First-principles data

a-InGaZnO4 (cooling rate 270 K/ps), O atom (bonded to 2 In and 1 Zn; 3.36 Å from the defect) at an O vacancy (charge 0; the missing O was bonded to 1 In, 1 Ga and 2 Zn; nearest metals Zn at 1.8 Å, Ga at 1.9 Å, In at 2.0 Å, Zn at 2.5 Å and Zn at 3.7 Å)
functional: r2SCAN
remark: such values missed their lab check; a learned potential made the glass
C_Q (e²qQ/h) of ¹⁷O: 5.55 MHz
asymmetry parameter of the nuclear quadrupole interaction: 0.14